r2SCAN+rVV10 predicts that an SnS-type monolayer of GeSe (at -1% biaxial strain, in a form with the polar displacement turned along the zigzag axis, on the polar form's lattice) (remark: not checked against measurements; the gap closes away from the polar form, so it's sensitive to the k-mesh) has an energy relative to the polar form of 498.95 meV per 4-atom cell.
r2SCAN+rVV10 predicts that an SnS-type monolayer of GeS (at +2% biaxial strain, in a form with no polar shift, on the polar form's lattice) (remark: not checked against measurements) has an energy relative to the polar form of 956.33 meV per 4-atom cell.
DFT (PBEsol) predicts that a single layer of SnS-type SnS (at +4% biaxial strain, in a form with the cell's two metals shifted opposite ways, on the polar form's lattice) (remark: not checked against measurements) has an energy relative to the polar form of 39.92 meV per 4-atom cell.
r2SCAN+rVV10 predicts that an SnS-type monolayer of SnSe (at -2% strain along the zigzag axis with the other axis held, in a form with no polar shift, on the polar form's lattice) (remark: not checked against measurements) has an energy relative to the polar form of 72.58 meV per 4-atom cell.